Relaxed structures from a DFT study of W at the Σ5 (001) twist grain boundary in fcc Ir

They can include metastable forms and reference structures, such as a clean host or a free molecule. Learned potentials proposed many of the starting structures, and made any amorphous part.

A periodic cell (Ir139W), relaxed in r2SCAN with the first 20 atoms held:
140
Lattice="6.0794 6.0794 0 -6.0794 6.0794 0 -1.2228 -2.4329 27.4378" pbc="T T T"
Ir -0.001 0.001 0.864
Ir -0.001 6.08 0.864
Ir -1.23 2.445 1.172
Ir 1.23 3.635 1.172
Ir -2.444 4.85 1.172
Ir 3.635 4.849 1.172
Ir -3.634 7.31 1.171
Ir 2.445 7.31 1.171
Ir -1.23 8.524 1.172
Ir 1.23 9.714 1.172
Ir -1.815 -0.624 26.271
Ir -0.621 1.839 26.271
Ir -3.026 3.052 26.274
Ir 3.053 3.052 26.274
Ir -5.492 4.243 26.271
Ir 0.587 4.243 26.271
Ir -1.815 5.455 26.271
Ir -0.621 7.919 26.271
Ir -4.259 6.686 26.572
Ir 1.82 6.686 26.572
Ir 0.606 1.809 2.998
Ir -3.039 3.04 3.038
Ir 3.04 3.04 3.038
Ir -0.604 4.264 3.003
Ir -4.262 5.473 3.004
Ir 1.811 5.474 3
Ir -1.809 6.686 3
Ir 4.265 6.686 3.004
Ir 0.607 7.894 3.002
Ir -0.604 10.349 2.999
Ir 0.001 0.001 4.939
Ir -1.202 2.433 4.938
Ir 1.207 3.645 4.942
Ir -2.431 4.877 4.938
Ir 3.646 4.874 4.941
Ir 0.001 6.08 4.939
Ir -3.643 7.286 4.942
Ir 2.434 7.283 4.938
Ir -1.204 8.515 4.941
Ir 1.205 9.727 4.938
Ir -0.633 4.265 6.849
Ir -4.264 5.445 6.848
Ir 4.268 6.714 6.848
Ir 0.637 7.894 6.847
Ir 0.627 1.822 6.864
Ir -3.038 3.04 6.863
Ir 3.041 3.04 6.855
Ir 1.824 5.455 6.864
Ir -1.821 6.705 6.864
Ir -0.624 10.337 6.865
Ir 0.002 0 8.778
Ir -1.2 2.429 8.779
Ir 1.223 3.638 8.797
Ir -2.427 4.878 8.78
Ir 3.639 4.857 8.798
Ir 0.002 6.08 8.778
Ir -3.637 7.301 8.798
Ir 2.431 7.281 8.779
Ir -1.219 8.521 8.798
Ir 1.204 9.73 8.779
Ir -1.835 0.596 10.712
Ir 0.631 1.809 10.731
Ir -3.037 3.039 10.673
W 3.043 3.039 10.73
Ir -0.593 4.244 10.713
Ir -4.24 5.484 10.712
Ir 1.811 5.451 10.728
Ir -1.808 6.709 10.728
Ir 0.598 7.916 10.713
Ir -0.626 10.351 10.731
Ir -1.236 2.427 12.542
Ir -4.835 3.654 12.542
Ir -2.427 4.838 12.542
Ir 2.433 7.321 12.544
Ir 1.204 3.632 12.554
Ir 3.631 4.878 12.553
Ir -3.624 7.28 12.556
Ir -1.196 8.529 12.555
Ir 0.006 -0.002 12.855
Ir 0.005 6.077 12.852
Ir -3.045 3.039 14.598
Ir 3.035 3.04 14.582
Ir -0.598 1.81 14.887
Ir -5.496 4.267 14.885
Ir 0.6 4.276 14.91
Ir -1.815 5.491 14.881
Ir 4.273 5.474 14.908
Ir -4.285 6.686 14.906
Ir 1.804 6.669 14.88
Ir -0.614 7.881 14.912
Ir -2.437 1.228 16.717
Ir 1.224 2.436 16.726
Ir -1.237 3.649 16.712
Ir -3.656 4.85 16.717
Ir 2.431 4.854 16.728
Ir -2.445 7.303 16.728
Ir 1.228 8.508 16.715
Ir -1.233 9.721 16.723
Ir -0.004 0.002 16.765
Ir -0.004 6.08 16.764
Ir -1.839 -0.603 18.661
Ir -0.611 1.834 18.658
Ir -3.046 3.039 18.653
Ir 3.034 3.039 18.658
Ir -5.478 4.244 18.658
Ir 0.599 4.246 18.661
Ir -1.841 5.474 18.659
Ir -4.252 6.682 18.668
Ir 1.83 6.684 18.666
Ir -0.608 7.911 18.661
Ir -0.003 -0.008 20.59
Ir -2.43 1.226 20.582
Ir -4.874 2.423 20.582
Ir 1.204 2.422 20.583
Ir -1.223 3.655 20.575
Ir -3.652 4.862 20.582
Ir 2.427 4.863 20.582
Ir -0.003 6.072 20.59
Ir -2.43 7.304 20.582
Ir -1.221 9.735 20.576
Ir -1.827 -0.598 22.505
Ir -0.615 1.814 22.505
Ir -3.055 3.042 22.497
Ir 3.025 3.042 22.497
Ir -5.464 4.252 22.505
Ir 0.615 4.251 22.504
Ir -1.826 5.482 22.505
Ir -4.258 6.688 22.509
Ir 1.821 6.688 22.509
Ir -0.615 7.894 22.505
Ir 0.008 0.001 24.446
Ir -2.45 1.215 24.443
Ir -4.865 2.423 24.441
Ir 1.215 2.423 24.441
Ir -1.221 3.645 24.401
Ir -3.651 4.873 24.44
Ir 2.428 4.874 24.44
Ir 0.008 6.081 24.445
Ir -2.449 7.295 24.444
Ir -1.221 9.725 24.4

A periodic cell (Ir139W), relaxed in r2SCAN with the first 20 atoms held:
140
Lattice="6.0794 6.0794 0 -6.0794 6.0794 0 -1.2228 -2.4329 27.4378" pbc="T T T"
Ir -0.001 0.001 0.864
Ir -0.001 6.08 0.864
Ir -1.23 2.445 1.172
Ir 1.23 3.635 1.172
Ir -2.444 4.85 1.172
Ir 3.635 4.849 1.172
Ir -3.634 7.31 1.171
Ir 2.445 7.31 1.171
Ir -1.23 8.524 1.172
Ir 1.23 9.714 1.172
Ir -1.815 -0.624 26.271
Ir -0.621 1.839 26.271
Ir -3.026 3.052 26.274
Ir 3.053 3.052 26.274
Ir -5.492 4.243 26.271
Ir 0.587 4.243 26.271
Ir -1.815 5.455 26.271
Ir -0.621 7.919 26.271
Ir -4.259 6.686 26.572
Ir 1.82 6.686 26.572
Ir 0.606 1.81 2.999
Ir -3.039 3.04 3.038
Ir 3.04 3.04 3.039
Ir -0.604 4.268 3
Ir -4.266 5.474 3.001
Ir 1.813 5.473 3.001
Ir -1.81 6.686 3
Ir 4.269 6.686 3.001
Ir 0.606 7.891 3
Ir -0.604 10.348 3
Ir 0.002 0 4.937
Ir -1.203 2.434 4.937
Ir 1.206 3.645 4.938
Ir -2.432 4.875 4.937
Ir 3.646 4.875 4.938
Ir 0.002 6.079 4.937
Ir -3.642 7.284 4.938
Ir 2.435 7.285 4.937
Ir -1.203 8.514 4.938
Ir 1.206 9.726 4.937
Ir 0.625 1.821 6.857
Ir -3.038 3.04 6.855
Ir 3.042 3.04 6.858
Ir -0.622 4.256 6.86
Ir -4.255 5.457 6.86
Ir 1.823 5.458 6.859
Ir -1.819 6.702 6.858
Ir 4.259 6.702 6.859
Ir 0.625 7.903 6.859
Ir -0.621 10.338 6.858
Ir 0.002 0 8.778
Ir -1.202 2.432 8.781
Ir 1.206 3.646 8.78
Ir -2.43 4.875 8.781
Ir 3.648 4.876 8.78
Ir 0.002 6.08 8.778
Ir -3.644 7.282 8.78
Ir 2.434 7.283 8.781
Ir -1.201 8.513 8.78
Ir 1.206 9.727 8.781
Ir -1.807 0.618 10.709
Ir 0.608 1.811 10.722
Ir -3.037 3.039 10.68
Ir 3.043 3.039 10.675
Ir -0.614 4.271 10.71
Ir -4.268 5.462 10.709
Ir 1.813 5.473 10.72
Ir -1.809 6.686 10.72
Ir 0.619 7.889 10.71
Ir -0.603 10.35 10.721
Ir 1.249 3.635 12.543
Ir -2.443 4.848 12.55
Ir 3.636 4.832 12.543
Ir -3.629 7.326 12.545
Ir -1.241 8.525 12.542
Ir -1.226 2.445 12.551
Ir -4.845 3.636 12.551
Ir 2.45 7.31 12.552
Ir 0.004 -0.002 12.861
Ir 0.005 6.077 12.861
Ir -3.047 3.041 14.591
W 3.033 3.041 14.681
Ir -0.592 1.826 14.89
Ir -5.504 4.253 14.888
Ir 0.603 4.27 14.887
Ir -1.833 5.499 14.883
Ir 4.266 5.47 14.886
Ir -4.279 6.691 14.885
Ir 1.819 6.661 14.882
Ir -0.621 7.888 14.889
Ir -2.436 1.221 16.722
Ir 1.24 2.437 16.707
Ir -1.232 3.652 16.716
Ir 2.428 4.836 16.709
Ir -3.659 4.857 16.722
Ir -2.444 7.321 16.71
Ir 1.22 8.506 16.72
Ir -1.251 9.721 16.704
Ir -0.006 0.001 16.763
Ir -0.006 6.081 16.762
Ir -1.844 -0.605 18.657
Ir -0.628 1.825 18.673
Ir -3.047 3.039 18.652
Ir 3.033 3.039 18.665
Ir 0.599 4.244 18.657
Ir -5.462 4.253 18.674
Ir -1.833 5.458 18.673
Ir -4.249 6.685 18.664
Ir 1.819 6.701 18.68
Ir -0.611 7.914 18.657
Ir -0.004 -0.008 20.587
Ir -2.436 1.223 20.586
Ir -4.878 2.426 20.587
Ir 1.205 2.421 20.58
Ir -1.221 3.651 20.579
Ir -3.649 4.865 20.586
Ir 2.425 4.862 20.579
Ir -0.005 6.072 20.589
Ir -2.43 7.306 20.579
Ir -1.224 9.736 20.572
Ir -1.825 -0.598 22.505
Ir -0.615 1.817 22.503
Ir -3.056 3.043 22.503
Ir 3.024 3.042 22.497
Ir -5.465 4.249 22.503
Ir 0.614 4.253 22.505
Ir -1.83 5.482 22.503
Ir -4.261 6.688 22.509
Ir 1.823 6.687 22.508
Ir -0.615 7.893 22.506
Ir 0.007 0.001 24.447
Ir -2.449 1.214 24.444
Ir -4.865 2.422 24.443
Ir 1.214 2.422 24.44
Ir -1.221 3.646 24.402
Ir -3.652 4.874 24.441
Ir 2.428 4.873 24.439
Ir 0.007 6.08 24.448
Ir -2.45 7.295 24.442
Ir -1.222 9.725 24.4

A periodic cell (Ir139W), relaxed in r2SCAN with the first 20 atoms held:
140
Lattice="6.0794 6.0794 0 -6.0794 6.0794 0 -1.2228 -2.4329 27.4378" pbc="T T T"
Ir -0.001 0.001 0.864
Ir -0.001 6.08 0.864
Ir -1.23 2.445 1.172
Ir 1.23 3.635 1.172
Ir -2.444 4.85 1.172
Ir 3.635 4.849 1.172
Ir -3.634 7.31 1.171
Ir 2.445 7.31 1.171
Ir -1.23 8.524 1.172
Ir 1.23 9.714 1.172
Ir -1.815 -0.624 26.271
Ir -0.621 1.839 26.271
Ir -3.026 3.052 26.274
Ir 3.053 3.052 26.274
Ir -5.492 4.243 26.271
Ir 0.587 4.243 26.271
Ir -1.815 5.455 26.271
Ir -0.621 7.919 26.271
Ir -4.259 6.686 26.572
Ir 1.82 6.686 26.572
Ir 0.603 1.809 3.001
Ir -3.042 3.044 3.042
Ir 3.038 3.041 3.041
Ir -0.607 4.268 2.997
Ir -4.27 5.473 3.001
Ir 1.812 5.47 3.003
Ir -1.81 6.686 3.002
Ir 4.267 6.686 3.002
Ir 0.604 7.89 3.001
Ir -0.606 10.348 3.001
Ir -0.004 0 4.945
Ir -1.211 2.434 4.94
Ir 1.2 3.643 4.939
Ir -2.437 4.876 4.939
Ir 3.643 4.874 4.942
Ir -0.001 6.078 4.94
Ir -3.648 7.284 4.938
Ir 2.432 7.282 4.937
Ir -1.207 8.513 4.943
Ir 1.2 9.725 4.943
Ir -3.033 3.031 6.849
Ir -1.836 6.684 6.846
Ir 0.624 1.834 6.85
Ir 3.037 3.041 6.868
Ir -0.627 4.255 6.864
Ir -4.266 5.455 6.864
Ir 1.803 5.464 6.853
Ir 4.255 6.699 6.866
Ir 0.614 7.903 6.866
Ir -0.627 10.337 6.86
Ir -0.015 -0.014 8.791
Ir -1.219 2.43 8.789
Ir 1.195 3.64 8.784
Ir -2.445 4.881 8.782
Ir 3.653 4.867 8.795
Ir -0.004 6.08 8.781
Ir -3.654 7.283 8.788
Ir 2.429 7.281 8.789
Ir -1.205 8.527 8.794
Ir 1.188 9.729 8.785
Ir -1.814 0.584 10.733
Ir 0.579 1.792 10.724
Ir 3.049 3.041 10.678
Ir -3.065 3.064 10.683
Ir -0.617 4.265 10.721
Ir -4.3 5.466 10.726
Ir 1.812 5.456 10.725
Ir -1.801 6.693 10.72
Ir 0.594 7.912 10.72
W -0.634 10.353 10.792
Ir -4.851 3.631 12.549
Ir 1.213 3.619 12.548
Ir -3.647 7.308 12.545
Ir 2.436 7.321 12.548
Ir -1.252 2.452 12.555
Ir 3.599 4.84 12.57
Ir -2.452 4.855 12.553
Ir -1.256 8.494 12.553
Ir -0.013 -0.001 12.819
Ir 0.008 6.077 12.854
Ir -3.016 3.037 14.617
Ir 3.043 3.038 14.596
Ir -0.595 1.811 14.896
Ir -5.476 4.272 14.89
Ir 0.598 4.274 14.889
Ir -1.799 5.49 14.886
Ir 4.282 5.487 14.892
Ir -4.27 6.676 14.884
Ir 1.815 6.672 14.884
Ir -0.581 7.896 14.901
Ir -2.428 1.224 16.723
Ir 1.236 2.433 16.717
Ir -1.221 3.649 16.717
Ir -3.643 4.857 16.718
Ir 2.436 4.853 16.721
Ir -2.428 7.306 16.718
Ir 1.239 8.515 16.72
Ir -1.222 9.729 16.716
Ir 0.012 0.004 16.761
Ir 0.009 6.083 16.762
Ir -1.832 -0.603 18.658
Ir -0.603 1.835 18.659
Ir -3.038 3.041 18.654
Ir 3.042 3.041 18.653
Ir -5.47 4.247 18.658
Ir 0.609 4.245 18.657
Ir -1.83 5.474 18.657
Ir -4.24 6.686 18.666
Ir 1.838 6.686 18.665
Ir -0.603 7.914 18.657
Ir 0.003 -0.007 20.587
Ir -2.424 1.226 20.581
Ir -4.869 2.423 20.582
Ir 1.212 2.424 20.581
Ir -1.215 3.656 20.574
Ir -3.645 4.864 20.581
Ir 2.435 4.865 20.582
Ir 0.003 6.072 20.588
Ir -2.425 7.305 20.58
Ir -1.215 9.735 20.573
Ir -1.821 -0.596 22.504
Ir -0.61 1.815 22.504
Ir -3.05 3.044 22.497
Ir 3.029 3.043 22.497
Ir -5.46 4.252 22.503
Ir 0.621 4.253 22.504
Ir -1.822 5.482 22.504
Ir -4.255 6.688 22.509
Ir 1.825 6.689 22.508
Ir -0.61 7.894 22.504
Ir 0.01 0.001 24.445
Ir -2.447 1.216 24.442
Ir -4.862 2.423 24.441
Ir 1.217 2.423 24.441
Ir -1.219 3.646 24.4
Ir -3.649 4.874 24.439
Ir 2.431 4.874 24.439
Ir 0.01 6.081 24.445
Ir -2.447 7.295 24.442
Ir -1.219 9.726 24.4

A periodic cell (Ir139W), relaxed in r2SCAN with the first 20 atoms held:
140
Lattice="6.0794 6.0794 0 -6.0794 6.0794 0 -1.2228 -2.4329 27.4378" pbc="T T T"
Ir -0.001 0.001 0.864
Ir -0.001 6.08 0.864
Ir -1.23 2.445 1.172
Ir 1.23 3.635 1.172
Ir -2.444 4.85 1.172
Ir 3.635 4.849 1.172
Ir -3.634 7.31 1.171
Ir 2.445 7.31 1.171
Ir -1.23 8.524 1.172
Ir 1.23 9.714 1.172
Ir -1.815 -0.624 26.271
Ir -0.621 1.839 26.271
Ir -3.026 3.052 26.274
Ir 3.053 3.052 26.274
Ir -5.492 4.243 26.271
Ir 0.587 4.243 26.271
Ir -1.815 5.455 26.271
Ir -0.621 7.919 26.271
Ir -4.259 6.686 26.572
Ir 1.82 6.686 26.572
Ir 0.606 1.81 3.001
Ir -3.036 3.044 3.042
Ir 3.041 3.042 3.04
Ir -0.604 4.272 3
Ir -4.266 5.475 3.003
Ir 1.812 5.478 3.003
Ir -1.81 6.688 3.001
Ir 4.268 6.689 2.998
Ir 0.606 7.893 3.001
Ir -0.607 10.349 3.002
Ir 0 0.004 4.94
Ir -1.202 2.44 4.94
Ir 1.206 3.651 4.938
Ir -2.433 4.882 4.943
Ir 3.644 4.881 4.939
Ir 0.001 6.086 4.945
Ir -3.644 7.289 4.943
Ir 2.436 7.292 4.939
Ir -1.204 8.518 4.942
Ir 1.204 9.73 4.939
Ir 0.607 1.839 6.846
Ir -3.047 3.035 6.849
Ir 3.043 3.045 6.869
Ir -0.623 4.269 6.865
Ir -4.255 5.468 6.867
Ir 1.836 5.458 6.851
Ir -1.819 6.708 6.859
Ir 4.258 6.709 6.863
Ir 0.622 7.907 6.865
Ir -0.614 10.358 6.853
Ir 0.003 0.008 8.781
Ir -1.196 2.447 8.782
Ir 1.206 3.656 8.788
Ir -2.428 4.897 8.785
Ir 3.641 4.888 8.784
Ir -0.012 6.097 8.791
Ir -3.631 7.289 8.794
Ir 2.432 7.301 8.788
Ir -1.211 8.507 8.793
Ir 1.204 9.733 8.788
Ir -1.814 0.621 10.72
Ir 0.616 1.804 10.721
Ir 3.047 3.034 10.678
Ir -3.013 3.069 10.683
Ir -0.611 4.304 10.727
Ir -4.246 5.488 10.718
Ir 1.795 5.504 10.723
Ir 0.586 7.9 10.733
Ir -0.62 10.351 10.728
W -1.803 6.718 10.792
Ir -4.835 3.652 12.548
Ir 1.232 3.655 12.542
Ir -2.449 4.856 12.548
Ir 3.619 4.87 12.547
Ir -1.218 2.453 12.553
Ir -3.659 7.341 12.554
Ir 2.456 7.338 12.556
Ir -1.233 8.562 12.572
Ir 0.005 6.092 12.817
Ir 0.006 -0.001 12.854
Ir -3.048 3.008 14.617
Ir 3.03 3.03 14.596
Ir -0.6 1.792 14.89
Ir -5.494 4.253 14.888
Ir 0.589 4.26 14.888
Ir -1.811 5.469 14.888
Ir 4.27 5.474 14.887
Ir -4.271 6.65 14.895
Ir 1.803 6.665 14.889
Ir -0.605 7.87 14.897
Ir -2.438 1.211 16.722
Ir 1.225 2.418 16.716
Ir -1.232 3.634 16.713
Ir -3.651 4.837 16.723
Ir 2.425 4.841 16.72
Ir -2.438 7.291 16.721
Ir 1.222 8.498 16.721
Ir -1.235 9.713 16.715
Ir -0.003 -0.014 16.761
Ir -0.002 6.062 16.762
Ir -1.841 -0.615 18.657
Ir -0.612 1.821 18.657
Ir -3.046 3.029 18.654
Ir 3.034 3.028 18.653
Ir -5.478 4.235 18.658
Ir 0.603 4.232 18.659
Ir -1.84 5.465 18.658
Ir -4.251 6.675 18.664
Ir 1.83 6.675 18.666
Ir -0.61 7.902 18.657
Ir -0.004 -0.016 20.588
Ir -2.43 1.217 20.581
Ir -4.875 2.415 20.581
Ir 1.205 2.415 20.581
Ir -1.222 3.647 20.573
Ir -3.652 4.856 20.581
Ir 2.428 4.855 20.581
Ir -0.004 6.064 20.587
Ir -2.431 7.296 20.58
Ir -1.222 9.726 20.575
Ir -1.826 -0.604 22.503
Ir -0.615 1.808 22.504
Ir -3.055 3.037 22.497
Ir 3.025 3.036 22.497
Ir -5.464 4.246 22.504
Ir 0.615 4.246 22.503
Ir -1.826 5.476 22.503
Ir -4.259 6.682 22.508
Ir 1.821 6.682 22.508
Ir -0.615 7.888 22.504
Ir 0.008 -0.002 24.446
Ir -2.449 1.212 24.443
Ir -4.865 2.419 24.441
Ir 1.215 2.42 24.44
Ir -1.221 3.643 24.4
Ir -3.651 4.869 24.439
Ir 2.429 4.87 24.439
Ir 0.008 6.078 24.445
Ir -2.449 7.292 24.443
Ir -1.221 9.722 24.4

A slab (Ir139W), relaxed in r2SCAN with the first 20 atoms held:
140
Lattice="6.0794 6.0794 0 -6.0794 6.0794 0 0 0 38.07" pbc="T T F"
Ir -0.622 1.843 17.868
Ir -3.026 3.053 17.868
Ir 3.053 3.053 17.868
Ir 0.588 4.247 17.868
Ir -1.816 5.457 17.868
Ir 4.263 5.458 17.868
Ir -0.622 7.922 17.868
Ir 0.588 10.327 17.868
Ir -4.258 6.689 18.172
Ir 1.821 6.69 18.172
Ir -1.219 3.65 19.899
Ir -1.219 9.73 19.899
Ir 0.013 1.208 20.204
Ir 2.418 2.418 20.204
Ir -4.856 4.882 20.204
Ir 1.223 4.883 20.204
Ir -2.451 6.092 20.204
Ir 3.628 6.093 20.204
Ir 0.013 7.287 20.204
Ir 2.418 8.497 20.204
Ir -0.58 1.84 6.501
Ir 3.033 3.053 6.478
Ir 0.59 4.286 6.501
Ir -1.858 5.46 6.501
Ir 4.258 5.477 6.478
Ir -4.259 6.69 6.5
Ir 1.82 6.69 6.501
Ir -0.617 7.903 6.478
Ir 3.051 9.093 6.501
Ir 0.608 10.326 6.478
W -1.219 9.729 8.216
Ir 1.233 2.458 8.312
Ir -1.219 3.65 8.313
Ir -3.671 4.841 8.312
Ir 2.438 4.869 8.315
Ir -0.03 6.1 8.311
Ir -2.436 7.309 8.312
Ir 3.671 7.279 8.311
Ir 1.203 8.51 8.315
Ir -0.002 12.15 8.312
Ir -0.604 1.825 10.248
Ir 0.606 4.266 10.248
Ir -1.835 5.475 10.248
Ir 4.258 5.458 10.237
Ir -0.617 7.921 10.237
Ir -3.028 9.128 10.236
Ir 3.035 9.113 10.248
Ir 0.59 10.331 10.236
Ir -4.259 6.69 10.252
Ir 1.821 6.69 10.254
Ir 1.196 2.426 12.188
Ir -1.219 3.65 12.165
Ir -3.634 4.874 12.188
Ir 2.439 4.866 12.174
Ir 0.005 6.064 12.189
Ir -2.436 7.308 12.174
Ir 3.636 7.316 12.189
Ir 1.202 8.513 12.174
Ir -1.219 9.729 12.17
Ir -0.002 12.151 12.174
Ir -0.611 1.817 14.094
Ir 3.027 3.045 14.093
Ir 0.616 4.258 14.094
Ir -1.827 5.483 14.094
Ir 4.255 5.483 14.093
Ir -4.259 6.69 14.101
Ir 1.82 6.69 14.1
Ir -0.614 7.897 14.093
Ir 3.025 9.122 14.094
Ir 0.614 10.334 14.093
Ir 1.213 2.427 16.033
Ir -1.219 3.65 15.995
Ir -3.652 4.873 16.033
Ir 2.427 4.877 16.035
Ir -6.071 6.083 16.036
Ir 0.005 6.083 16.034
Ir -2.447 7.296 16.036
Ir 3.636 7.297 16.034
Ir 1.214 8.503 16.035
Ir -1.219 9.73 15.997
Ir -1.825 1.838 22.036
Ir 0.595 3.042 22.036
Ir -3.033 4.258 22.037
Ir 3.046 4.258 22.036
Ir -0.613 5.462 22.036
Ir -1.825 7.918 22.036
Ir 0.595 9.122 22.036
Ir -0.613 11.542 22.036
Ir -4.259 6.69 22.077
Ir 1.821 6.69 22.078
Ir -0.014 1.216 23.977
Ir 2.426 2.445 23.976
Ir -1.219 3.65 23.972
Ir 1.215 4.856 23.976
Ir -2.425 6.085 23.977
Ir 3.655 6.085 23.977
Ir -0.014 7.295 23.977
Ir 2.426 8.524 23.976
Ir -1.219 9.73 23.972
Ir 1.215 10.935 23.976
Ir 0.604 3.035 25.892
Ir -3.042 4.265 25.892
Ir 3.038 4.265 25.892
Ir -0.604 5.473 25.892
Ir -4.259 6.69 25.9
Ir 1.82 6.69 25.9
Ir -1.834 7.907 25.892
Ir 4.245 7.907 25.892
Ir 0.604 9.115 25.892
Ir -0.604 11.552 25.892
Ir -0.004 1.219 27.823
Ir 2.429 2.434 27.822
Ir -1.219 3.65 27.816
Ir 1.212 4.866 27.822
Ir -2.435 6.082 27.823
Ir 3.645 6.082 27.823
Ir -0.004 7.298 27.823
Ir 2.429 8.514 27.822
Ir -1.219 9.73 27.816
Ir 1.212 10.945 27.822
Ir -1.825 1.827 29.762
Ir 0.604 3.044 29.761
Ir -3.042 4.256 29.761
Ir 3.037 4.256 29.761
Ir -0.613 5.474 29.762
Ir 5.466 5.474 29.761
Ir -4.259 6.69 29.763
Ir 1.82 6.69 29.763
Ir -1.825 7.906 29.761
Ir 0.604 9.124 29.761
Ir -0.003 1.218 31.578
Ir 2.428 2.434 31.578
Ir -1.219 3.65 31.58
Ir -4.866 4.866 31.578
Ir 1.213 4.866 31.578
Ir -2.436 6.082 31.578
Ir 3.644 6.082 31.578
Ir -0.003 7.297 31.578
Ir 2.428 8.514 31.578
Ir -1.219 9.73 31.58
